According to rev-vdW-DF2, the dissociation of adsorbed NO into adsorbed N and O on Ru(10-15) (remark: this method missed its lab check) has an activation barrier from the adsorbed reactant of 0.03 eV.